Calculated properties

[DFT (r2SCAN)] BaMg4Si3 in P4/mmm, (102) surface: surface energy σ = 0.8 J m⁻²
[r²SCAN+rVV10] RaBrCl(100) in #62: surface energy σ = 0.4 J m⁻²
[DFT (r2SCAN)] o-Fe₃B(111): surface energy σ = 2.6 J m⁻²
[DFT (r2SCAN)] Mg₂Rh₅GeB₂(110) in #127: surface energy σ = 1.8 J m⁻²
[DFT (r2SCAN)] NaTl2ScF6 in Fm-3m, (111) surface: surface energy σ = 0.4 J m⁻²
[DFT (r2SCAN)] Ta₃Al₂Si₄(001) in #70: surface energy σ = 2.3 J m⁻²
[r²SCAN+U] CsBa₂Cr₂F₁₁(101) in #139: surface energy σ = 0.4 J m⁻²
[DFT (r2SCAN)] Ni₁₀ZnP₃(0001) in #164, treated as non-magnetic: surface energy σ = 1.7 J m⁻²
[DFT (r2SCAN)] SrAu₂Cd₅(121) in #71: surface energy σ = 0.7 J m⁻²
[DFT (r2SCAN)] Mg₃MoN₄(110) in #31: surface energy σ = 1.3 J m⁻²
[DFT (r2SCAN)] Hf₃SnO₈(111) in #1: surface energy σ = 1.5 J m⁻²
[DFT (r2SCAN)] Ag₆Al₅(403̄) in #8: surface energy σ = 0.9 J m⁻²
[DFT (r2SCAN)] BaW₂O₆(112) in #12: surface energy σ = 0.7 J m⁻²
[DFT (r2SCAN)] La₂B₄O₉(100) in #2: surface energy σ = 0.8 J m⁻²
[DFT (r2SCAN)] EuCu₃Fe₄O₁₂(110) in #204: surface energy σ = 1.1 J m⁻²
[DFT (r2SCAN)] Ba2AuBi in Fm-3m, (331) surface: surface energy σ = 0.5 J m⁻²
[DFT (r2SCAN)] NdTh₅(103) in #123: surface energy σ = 1.1 J m⁻²
[r²SCAN+rVV10] Li₃BO₃(211̄) in #14: surface energy σ = 0.8 J m⁻²
[r²SCAN+rVV10] AgTaF₆(112) in #132: surface energy σ = 0.3 J m⁻²
[DFT (r2SCAN)] LaMg₃H₈(310) in #221 (remark: perhaps lowered by a distortion): surface energy σ = 0.4 J m⁻²
[DFT (r2SCAN)] CaAg₂Cd₉(321) in #141: surface energy σ = 0.8 J m⁻²
[DFT (r2SCAN)] NbNi₄As₂(211) in #136, treated as non-magnetic: surface energy σ = 1.5 J m⁻²
[DFT (r2SCAN)] BaGe7P12 in R-3, (02-21) surface: surface energy σ = 0.7 J m⁻²
[DFT (r2SCAN)] Cu₂HgSiSeS₃(110) in #8: surface energy σ = 0.4 J m⁻²
[DFT-PBEsol] Ti10Sn3Sb3 in P-62m, (11-22) surface: surface energy σ = 1.5 J m⁻²
[DFT (r2SCAN)] cubic Laves phase SrRh₂(331): surface energy σ = 1.3 J m⁻²
[DFT-PBEsol] Lu₃AlO₆(112̄3) in #148: surface energy σ = 1.4 J m⁻²
[r²SCAN+U] olivine LiNiPO₄(011): surface energy σ = 1.0 J m⁻²
[DFT (r2SCAN)] NaCl-type CeN(100): surface energy σ = 0.9 J m⁻²
[DFT (r2SCAN)] beta-SiC(111) (remark: may be polar): surface energy σ = 4.2 J m⁻² [experiment: SiC (phase not stated): mean surface energy = 2.8 J/m² (ceramic)]
[DFT (r2SCAN)] Zr₃TaGa₂N₂(101̄0) in #156: surface energy σ = 1.5 J m⁻²
[DFT (r2SCAN)] NbRh₄Pt₄(301) in #139: surface energy σ = 2.1 J m⁻²